B20 RhSi by DFT (r2SCAN) → lattice constant a 4.6829 Å; vs measured: a = 4.675 Å (FeSi type (B20), X-ray diffraction)
NH2/OH/NH-terminated amorphous Si2N2O (1.7, 3.4 and 3.4 groups/nm², respectively), reaction O-H* + PH2(tBu) → O-PH(tBu)* + H2 (PH2(tBu) = (tert-butyl)phosphine), 1.18 nm² cell by r2SCAN+rVV10 (remark: not checked against measurements; its edge-sharing tetrahedra may be unusually reactive; one patch of a glass that a learned potential made; the slab has a lower form) → reaction energy (from the separated reactants to the separated products) -0.35 eV
ligand exchange [Ti(OH)4(H2O)2] + H2PO2⁻ + H⁺ → [Ti(H2PO2)(OH)3(H2O)2] + H2O in water, ligand, in any protonation state: hypophosphite by ωB97M-V/C-PCM//B3LYP-D4 with no outer waters and a literature proton hydration energy (remark: not checked against measurements, and ωB97M-V/SMD's mean absolute error on binding constants is 8.1 log units) → log10 of the equilibrium constant at 25 °C 12.5
interstitial Ru atom in a-SiO2 with an OH:Si ratio of 1:6, charge +3, Fermi level at mid-gap, mean over cells' lowest sites by DFT (r2SCAN) (remark: not checked against measurements; the glass is a bond-switching model) → solution energy (against bulk Ru) 9.24 eV, solution energy (against a free Ru atom) 2.97 eV
α-cristobalite SiO2(101) with 4.9 single silanols per nm², Mo atom (in C2H5Cl3Mo; bonded to C and 3 Cl, and to O of the surface) of the adsorbed product of the step O-MoCl4* + BEt3 → O-MoEtCl3* + BEt2Cl (earlier: MoCl5 binds at O-H and loses Cl as HCl), coverage 0.61 per nm² by r2SCAN ΔSCF on r2SCAN+rVV10 geometries (remark: not checked against measurements; the product may have lower forms; about the mean of a spin-split line; functionals disagree widely; less sure for a transition metal in a compound) → core-level Mo 3d5/2 binding-energy shift (relative to Mo bonded to 6 C in gaseous hexacarbonylmolybdenum) 2.85 eV, initial-state part of the Mo 3d5/2 shift (relative to Mo bonded to 6 C in gaseous hexacarbonylmolybdenum) 3.41 eV, final-state (screening) part of the Mo 3d5/2 shift (relative to Mo bonded to 6 C in gaseous hexacarbonylmolybdenum) -0.56 eV
Si(110), with one H on each top Si atom, reaction Si-H* + SiMe3(NMe2) → Si-SiMe3* + HNMe2 (SiMe3(NMe2) = (dimethylamino)trimethylsilane), 1.25 nm² cell by r2SCAN+rVV10 (remark: not checked against measurements) → reaction energy (from the separated reactants to the adsorbed products) 0.04 eV, reaction energy (from the separated reactants to the separated products) 0.37 eV, desorption energy of the gaseous product 0.33 eV
vacuum-separated ZrO2 (011) slab containing 8 cation planes and constructed from the non-centrosymmetric orthorhombic structure (space group Pca2_1), polar axis c, with 1 × (O replaced by 2 Cl) on each face per 38 Å² cell, faces named by its polarization as cut by PBEsol on r2SCAN+rVV10 geometries (remark: not checked against measurements; the film left that phase as it relaxed, and what it became depends on the search) → excess energy per surface area (mean of both faces, relative to the crystal and free HCl and H2O at 0 K) 0.560 J/m², energy relative to the bulk monoclinic (P21/c) phase and free HCl and H2O at 0 K 217.6 meV per cation, vacuum level at the polarization's positive face minus that at its negative face 0.00 eV
B at the Σ3(111)[1-10] symmetric tilt CTB of fcc Ir, interstitial, 1.3 solute atoms per nm² by r2SCAN + Landauer transport (remark: this method missed its lab check on pure metals' clean boundaries; the solute hardly binds there; the solute's site lies off the boundary plane; may not be converged) → specific resistance added to the clean boundary's 0.0289 fΩ m², specific resistance 0.127 fΩ m², mean electron reflection probability 19.4 %, Landauer conductance per area 1.526 ×10¹⁵ S/m²
gaseous BMe2(OSiMe3), name: dimethyl(trimethylsiloxy)borane by r2SCAN-D4//ωB97X-D3(BJ) (remark: not checked against measurements) → vertical ionization energy 9.06 eV, adiabatic ionization energy 8.64 eV
gas-phase dissociative electron attachment e⁻ + 1-C4H8 → CH3CHCHCH2 + H⁻, parent molecule: 1-butene by B2GP-PLYP-D3(BJ)//ωB97X-D3(BJ) (remark: not checked against measurements) → thermochemical threshold energy at 0 K 2.97 eV
gas-phase reaction RuO4 + SiF(OH)(OSiH3)2 → RuO3(OSiF(OSiH3)2)(OH), second reactant: a molecular model of a silanol beside a fluoride; surface modeled: silica by transition-state theory with Eckart tunneling on PW6B95-D3(BJ)//ωB97X-D3(BJ) (remark: not checked against measurements) → log10 of the rate constant in cm³ molecule⁻¹ s⁻¹ (100 °C, high-pressure limit) -31.6, log10 of the rate constant in cm³ molecule⁻¹ s⁻¹ (200 °C, high-pressure limit) -28.2, log10 of the rate constant in cm³ molecule⁻¹ s⁻¹ (300 °C, high-pressure limit) -26.0, log10 of the rate constant in cm³ molecule⁻¹ s⁻¹ (400 °C, high-pressure limit) -24.4
B19 WIr in Pmma, r2SCAN structure, axes b < a < c by LAK + Boltzmann transport with a constant mean free path (remark: the same calculation in r2SCAN missed its lab check) → apparent carrier density from the size of the mean Hall coefficient at 295 K 4.52 ×10²² cm⁻³, Hall mobility at 295 K per nm of mean free path 1.76 cm²/(V s)
perovskite CaZrO3, (111) film at 0% biaxial strain, space group P21/c, pseudocubic axes a ≤ b ≤ c, single domain at 0 K and fixed strain by DFT (PBEsol) (remark: not checked against measurements) → mean static permittivity 44.7, static permittivity normal to the film 44.4, static permittivity along a 64.4, static permittivity along b 34.8, static permittivity along c 34.8
hydroxylated monoclinic HfO2(001), with 7.6 bridging OH per nm², after adsorbing 5.7 HCl per nm², reaction HCl(g) → HCl(surface, split or whole), 1.05 nm² cell by rev-vdW-DF2//r2SCAN+rVV10 (remark: not checked against measurements; a rebuilt layer, which a real surface needn't reach) → mean reaction energy (from zero up to this coverage) -1.01 eV, mean reaction energy (from 3.8 per nm² up to this coverage) -0.36 eV
single Sb atom on freestanding 1H-phase MoSe2 monolayer with both Se atoms removed from each of two neighbouring columns, where it lands, in a periodic sheet of 77 atoms by r2SCAN+rVV10 → highest filled level relative to the vacuum (on the atom's side) -5.32 eV, lowest empty level relative to the vacuum (on the atom's side) -4.92 eV
gas-phase reaction In(NiPr2)3 → InH(NiPr2)2 + iPrN=CMe2 by PBE0-D3(BJ) (remark: not checked against measurements) → reaction enthalpy at 298 K 68.5 kJ/mol, reaction entropy at 298 K and 1 bar 220 J/(mol K)
inverse spinel O4SnZn2 in #91, substitutional La impurity at the Zn site, on the 4c site with 4 O neighbours at a mean 1.99 Å by hybrid DFT (HSE06) → distance from the La atom to its nearest neighbour, O (charge +1) 2.20 Å, displacement of the La atom from the lattice site (charge +1) 0.05 Å
amorphous multicomponent oxide with In, Ga and Zn cations in a mole ratio of 2:2:1, 12 O atoms (those within 4 Å of the defect) at interstitial H (charge -1; as H on metal; nearest metals Zn at 1.6 Å, In at 2.1 Å, Ga at 2.7 Å, In at 2.8 Å and In at 3.3 Å) by DFT (r2SCAN) (remark: not checked against measurements; a learned potential made the glass; usually not the lowest form at this charge; includes a lasting rearrangement of the glass; without the cell's charged background, about 0.2 eV higher per unit of positive charge) → mean initial-state O 1s binding-energy shift (relative to the same atoms without the defect) -0.09 eV
pristine TiN(100), MoO2Cl2 adsorbed on a full inhibitor layer of 3-hexyne (bound by hexyne → C6H9* + ½ H2; 2.8 per nm²), 1.78 nm² cell by rev-vdW-DF2//r2SCAN+rVV10 (remark: not checked against measurements; its electronic state is in doubt) → molecular adsorption energy (negative if bound) -2.80 eV
gaseous Ru(PhEt)(cod), name: (1,5-cyclooctadiene)(ethylbenzene)ruthenium by ωB97M-V//ωB97X-D3(BJ) (remark: not checked against measurements; the ion is at best metastable) → anion vertical detachment energy 0.23 eV
dissociation of adsorbed CH2CHCH into adsorbed C2H2 and CH2 on the Si-terminated CoSi2(111) surface by RPBE//rev-vdW-DF2 → activation barrier from the adsorbed reactant 1.00 eV
gaseous TaF2(OH)3 by PBE0-D3(BJ) → shortest Ta-F distance (centre to ligand) 1.871 Å, longest Ta-F distance (centre to ligand) 1.918 Å, Ta-O distance (centre to ligand) 1.889 Å, intrinsic atomic orbital charge on the central Ta 2.07 e, Bader charge on the central Ta 3.14 e
aqueous-phase scission of the Si-O linkage by H3PO4 in the Si(CH3)(OH)2-OSi(OH)3 cluster representing a low-κ SiCOH dielectric, 3 further explicit waters, etchant at 1 mol/L, associative path by B3LYP-D4/C-PCM (remark: this method missed its lab check) → Gibbs energy rise at 25 °C (between the two points that set ωB97M-V's barrier) 85.7 kJ/mol
amorphous InGaZnO4 with a low mass density of 5.24 g cm⁻³, In atom (bonded to 5 O; 2.71 Å from the defect) at interstitial H (charge -1; as a hydroxyl; nearest metals Zn at 2.5 Å, In at 2.7 Å, In at 2.7 Å, Zn at 3.1 Å and In at 3.3 Å) by DFT (r2SCAN) (remark: not checked against measurements; a learned potential made the glass; it may ionize in a larger cell; metals trap two of the electrons, and in HSE06 such forms are almost never as stable as charge +1; includes a lasting rearrangement of the glass; without the cell's charged background, about 0.2 eV higher per unit of positive charge; with the core hole its sign may differ) → initial-state In 1s binding-energy shift (relative to its element's mean in the defect-free film) -0.13 eV, initial-state In 1s binding-energy shift (relative to the same atom without the defect) -0.51 eV
gas-phase reaction AlCl(OiPr)2 → Al(OiPr)2 + Cl by ωB97M-V//PBE0-D3(BJ) (remark: not checked against measurements) → bond dissociation enthalpy at 298 K 510.6 kJ/mol, Gibbs energy of reaction at 298 K and 1 bar 467 kJ/mol, Gibbs energy of reaction at 500 K and 1 bar 437 kJ/mol, Gibbs energy of reaction at 700 K and 1 bar 407 kJ/mol
anatase O2Ti, substitutional Cu impurity at the Ti site, charge +2, spin 5/2, about Cs symmetry, nucleus: O with 2 Ti at 1.92 to 1.94 Å and 1 Cu at 1.93 Å, 1.93 Å from the atom with the most spin by DD-PBE0 on HSE06 geometries (remark: a lower, rearranged state exists) → isotropic ¹⁷O hyperfine coupling a -12.4 MHz, axial ¹⁷O hyperfine coupling b (A∥ = a + 2b) -4.54 MHz, quadrupole coupling eQVzz/h of ¹⁷O -4.33 MHz, net spin on the atom (in its Voronoi cell) 0.144 electrons
transition state for F diffusion into Mo(110), 1.8 F atoms/nm², between its most stable site on the surface and that 2.15 to 4.3 Å deep by rev-vdW-DF2 → height of F above the clean surface's top atoms -1.95 Å, distance from F to the nearest Mo 1.98 Å, Bader charge of F -0.81 e
process e⁻ + Mo(C6H6)(CO)3 → Mo(CO)3⁻ + C6H6 (DEA, gas phase) by B2GP-PLYP-D3(BJ)//ωB97X-D3(BJ) (remark: not checked against measurements) → thermochemical threshold energy at 0 K 1.53 eV
gaseous disilazane, N atom (bonded to H and 2 Si), isolated molecule by r2SCAN ΔSCF on r2SCAN+rVV10 geometries → core-level N 1s binding energy (from the vacuum level, calibrated to one measured line) 404.33 eV, core-level N 1s binding-energy shift (relative to N bonded to 3 H in gaseous NH3) -1.19 eV, initial-state part of the N 1s shift (relative to N bonded to 3 H in gaseous NH3) 0.21 eV, final-state (screening) part of the N 1s shift (relative to N bonded to 3 H in gaseous NH3) -1.40 eV
the aqueous conversion of [SnCl3(OH)2(H2O)]⁻ (octahedral, singlet) to [SnCl3(OH)2]⁻ (trigonal bipyramidal, singlet), balanced by liquid water by r2SCAN-D4/SMD//B3LYP-D4 with no outer waters (remark: not checked against measurements) → standard Gibbs energy change at 25 °C 5.2 kJ/mol
gas-phase reaction SiCl(OH)3 → SiCl(OH)2 + OH by ωB97M-V//PBE0-D3(BJ) (remark: not checked against measurements) → bond dissociation enthalpy at 298 K 565.9 kJ/mol, Gibbs energy of reaction at 298 K and 1 bar 516 kJ/mol, Gibbs energy of reaction at 500 K and 1 bar 483 kJ/mol, Gibbs energy of reaction at 700 K and 1 bar 450 kJ/mol
amorphous multicomponent oxide with In, Ga and Zn cations in a mole ratio of 2:1:1, O atom (bonded to 3 In and 1 Zn at 1.96 to 2.26 Å), defect-free, quenched sample 2 by LAK on r2SCAN geometries (remark: such values missed their lab check; a learned potential made the glass) → quadrupole coupling C_Q of ¹⁷O 2.13 MHz